| compound | case | theory | remark | Rice–Wang ΔW_sep per antisite atom, antisite on the NiSi2 fracture surface (negative = embrittling) [eV] | change in work of separation normalized by interface area, antisite atom on the NiSi2 fracture surface [J m-2] |
|---|---|---|---|---|---|
| NiSi2(111)/α-quartz SiO2(0001) coincidence interface with Si and O terminations respectively, Ni on a Si site | 7:4 surface-cell coincidence at 19.1° rotation, SiO2 strained by 2.4% and 2.4%, one antisite atom per 0.88 nm² | DFT (r2SCAN) | this method missed its lab check; an idealized interface, with no sites tried inside the SiO2; the partner has distorted; a lower, rearranged form isn't counted; the conductor would break within itself first; the bare oxygen-rich face may have a lower form | -0.78 | -0.14 |